When the (100) surface of RbBaBr3 (Pmmn) (12.2 Å film) is calculated with r2SCAN, the electron affinity is 1.05 eV.
We ran DD-RSH-CAM on La2SiO5 (P21/c) and found that its theoretical width of the largest electronic gap close to EF is 7.750 eV and its theoretical energy separation between the highest filled and lowest empty states is 7.750 eV. As measured, La2SiO5 (P21/c) has an optical gap of 4.94 eV (undoped, indirect-allowed Tauc plot, diffuse reflectance).